First-principles data

Within r²SCANh, Au2NbSbO6 (space group C2/m) is found to have a total magnetic moment per atom of 0.00 μ_B/atom. Ni4ScSi2 (space group P42/mnm, no. 136) was studied in r2SCAN, where its total magnetic moment per atom equals 0.00 μ_B/atom.